DFT-r2SCAN gives TaNbCN [P-1, #2] an electronic DOS in a window of about ±0.4 eV centered on the Fermi energy of 0.284 states/eV per atom.
rev-vdW-DF2 predicts that Y<sub>3</sub>IrAl<sub>3</sub>SnGe [P-6, #174] has an electronic DOS in a window of about ±0.2 eV centered on the Fermi energy of 0.256 states/eV per atom.
vdW-DF2 predicts that Co6PtGe4 [P3m1] has an electronic DOS in a window of about ±0.4 eV centered on the Fermi energy of 1.024 states/eV per atom, a DOS spin polarization near E<sub>F</sub> of -36.98 % and a maximum local spin moment of 1.370 μB.
DFT-HSE06 gives 9R-zinc sulfide [R3m, #160] a Debye temperature from elastic constants of 356.6 K. In experiments on ZnS (phase not stated), the Debye temperature is 309 K (from elastic constants).
DFT-HSE06 gives lithium scandium bismuth oxide (LiSc<sub>2</sub>BiO<sub>6</sub>) [R3, #146] (R3 atomic arrangement with 75% mixed pairs) a V/N of 11.9 Å³/atom.
rev-vdW-DF2 predicts that Ga<sub>2</sub>SSe<sub>2</sub> [P-3m1, #164] (keeping the Sb<sub>2</sub>SSe<sub>2</sub> lattice) has an electronic DOS in a window of about ±0.2 eV centered on the Fermi energy of 0.352 states/eV per atom, a C11 of 11.70 GPa, a C12 of 51.41 GPa, a C13 of -2.91 GPa, a C33 of -2.44 GPa and a C44 of 4.63 GPa.
DFT-r2SCAN gives tantalum cobalt silicide (TaCoSi) [Pnma, #62] a unit-cell edge length a of 6.184 Å, a unit-cell parameter b of 3.631 Å, a lattice parameter c of 6.976 Å, a ρ<sub>calc</sub> of 11.36 g/cm³ and an average nearest-neighbor distance of 2.384 Å.
DFT-r2SCAN predicts that titanium nickel silicide (TiNi<sub>2</sub>Si<sub>6</sub>) [Immm, #71] (+2% isotropic strain within the (010) plane) has a unit-cell edge length a of 3.720 Å, a unit-cell parameter b of 6.378 Å, a lattice parameter c of 10.86 Å, a ρ<sub>calc</sub> of 4.302 g/cm³, an average nearest-neighbor distance of 2.385 Å and a shortest Si nearest-neighbour distance of 2.332 Å.
DFT-PBEsol gives rubidium sodium molybdenum fluoride (RbNaMoF<sub>6</sub>) [P312, #149] (remark: without LO-TO splitting) a highest-frequency Γ mode without LO–TO splitting of 583 cm⁻¹.
DFT-r2SCAN gives Cu3Sb [P63/mmc] a ρ<sub>calc</sub> of 8.873 g/cm³, an average nearest-neighbor distance of 2.614 Å, a unit-cell edge length a of 5.668 Å, a lattice parameter c of 4.203 Å and a Sb-site bond length averaged over the 12 nearest neighbours of 2.800 Å.
HSE12s+SOC predicts that intermetallic NiRuAl<sub>3</sub> [Cmcm, #63] (remark: doubtful: it includes the strain energy of another functional's geometry) has an energy relative to the Cmmm ordering of 30.97 meV atom⁻¹.
DFT-r2SCAN predicts that BaAg2As2 [I4/mmm] (+1.6% uniaxial strain along [001], other dimensions held) has an average nearest-neighbor distance of 2.856 Å, a shortest Ba nearest-neighbour distance of 3.491 Å and a longest Ba–neighbour distance in the first coordination sphere of 3.661 Å.